Simulation summary

1. gaseous AlH(SMe), name: hydrido(methanethiolato)aluminium: binary-encounter-Bethe (BEB) theory on G0W0 levels//ωB97X-D3(BJ) (remark: not checked against measurements) total electron-impact ionization cross section at 10 eV 0.487 Å², total electron-impact ionization cross section at 12 eV 1.45 Å², total electron-impact ionization cross section at 15 eV 3.17 Å², total electron-impact ionization cross section at 20 eV 6.01 Å², total electron-impact ionization cross section at 30 eV 9.38 Å², total electron-impact ionization cross section at 50 eV 11.3 Å²
2. gaseous V(OH)(OEt)3, name: triethoxo(hydroxo)vanadium: binary-encounter-Bethe (BEB) theory on G0W0 levels//ωB97X-D3(BJ) (remark: not checked against measurements) total electron-impact ionization cross section at 10 eV 0.0751 Å², total electron-impact ionization cross section at 12 eV 0.734 Å², total electron-impact ionization cross section at 15 eV 3.23 Å², total electron-impact ionization cross section at 20 eV 9.26 Å², total electron-impact ionization cross section at 30 eV 18.4 Å², total electron-impact ionization cross section at 50 eV 26.5 Å²